Calculations on CrRh6Ga (P4/mmm) with r²SCAN yield a mean spins by Hirshfeld partitioning (Cr) of 2.25 μB.

Calculations on Sc2CoP (Amm2) with r²SCAN yield a mean spins by Hirshfeld partitioning (Co) of 1.14 μB.